Simulation summary

At the RPBE//rev-vdW-DF2 level, H2O on aluminum-terminated D0₂₃-structured ZrAl3(110) (remark: the same calculation in rev-vdW-DF2 missed its lab check on binding energies) shows a harmonic free energy of adsorption at 10 Pa (200 °C) of 0.78 eV, a harmonic free energy of adsorption at 10 Pa (300 °C) of 0.99 eV and a harmonic free energy of adsorption at 10 Pa (400 °C) of 1.20 eV.

At the PBE0-D3(BJ)/SMD//B3LYP-D4 level, breaking of the Si-H bond of SiH3-H by OH⁻ ions accompanied by N(CH3)4⁺ in aqueous solution (extra explicit H2O: 3, etchant: 1 mol/L, preassociated, mechanism: associative) (remark: this method missed its lab check; rough, as its top isn't a saddle) shows a Gibbs energy barrier at 25 °C (largest rise from the reactants or any minimum reached first) of 46.7 kJ/mol and a log10 of the Eyring rate per bond in s⁻¹ (25 °C, 1 mol/L of preassociated etchant) of 4.6.

At the PBEsol on HSE06 geometries level, Ta replacing Al in sapphire (aluminum(III) oxide) (charge -1, spin 3/2, about C3 symmetry, nucleus: Al with 6 O at 1.84 to 2.01 Å, 3.51 Å from the atom with the most spin, mean of 3 alike) (remark: the isotropic part lacks core polarization) shows an isotropic ²⁷Al hyperfine coupling a of 9.43 MHz and an axial ²⁷Al hyperfine coupling b (A∥ = a + 2b) of 0.69 MHz.

According to a collision-limit estimate on ωB97M(2)//PBE0-D3(BJ), the gas-phase reaction InMeCl2 → InMeCl + Cl (remark: not checked against measurements) has a log10 of an upper bound on the high-pressure rate constant in s⁻¹ (200 °C) of -25.8, a log10 of an upper bound on the high-pressure rate constant in s⁻¹ (300 °C) of -18.3 and a log10 of an upper bound on the high-pressure rate constant in s⁻¹ (400 °C) of -13.1.